First-principles data

With r²SCAN+rVV10, we obtain for bare InP(110) following chlorine adsorption, 1.4 × 10¹⁴ cm⁻² Cl added (1.47 nm² slab cell) (remark: a rebuilt layer, which a real surface needn't reach; from a provisional projection) a mean Cl-In ICOHP (added Cl bonded to 2 In) of -3.46 eV and a mean Cl-In bond order ICOBI (added Cl bonded to 2 In) of 0.51.